Simulation summary

When Cr2FeGa in F-43m is calculated with PET-OMat-S (machine-learned potential), the ΔEf is 0.1 eV atom⁻¹.

We ran DFT-LDA on monoclinic SrCd₂F₆ in C2/m and found that its ΔEf is -3.0 eV atom⁻¹.

When Ag2O (Pn-3m) is measured, the formation enthalpy is -30.56 kJ/mol (298 K). We ran AM05 on orthorhombic Ag₂O (disilver oxide) in Imma and found that its ΔEf is 0.0 eV atom⁻¹.

We ran PET-MAD-S 1.6 (machine-learned potential) on monoclinic Ag₂C₂N₂SeS in Pm and found that its ΔEf is 0.2 eV atom⁻¹.

When monoclinic NbMo₂Te₆ in C2/m is calculated with HSE06 hybrid DFT (remark: doubtful: it includes the strain energy of another functional's geometry), the ΔEf is -0.3 eV atom⁻¹.

We ran r2SCAN meta-GGA on tetragonal Sr₂Pt₃LiBi₄ in P4̄m2 and found that its ΔEf is -0.7 eV atom⁻¹.

When SrLi2InGe in I4mm is calculated with r2SCAN meta-GGA, the ΔEf is -0.4 eV atom⁻¹.

When monoclinic Cu₂ZrS₃ in P2₁/m is calculated with DFT-LDA (remark: doubtful: it includes the strain energy of another functional's geometry), the ΔEf is -0.9 eV atom⁻¹.